Simulation summary

At the PET-MAD-S 1.6 (machine-learned potential) level, ZnCN2 [R-3m] shows a shear modulus (Hill average) of 34.76 GPa, a Young's modulus (Hill average) of 95.00 GPa, an elastic constant C11 of 150.3 GPa, an elastic constant C12 of 70.35 GPa, an elastic constant C13 of 84.82 GPa and an elastic constant C33 of 381.9 GPa.
According to mBEEF, L12-ordered CuAu3 (-2% biaxial strain in the (110) plane) has an energy relative to the unstrained cell of 7.547 meV/atom and a mean in-plane stress, positive in tension of -2.656 GPa.
According to PBEsol, AlAuHf [P63/mmc] (remark: without LO-TO splitting) has a highest zone-center phonon frequency of 327 cm⁻¹.
At the PBEsol level, AlZrC [P4/nmm] shows a volume of 13.9 Å³ per atom.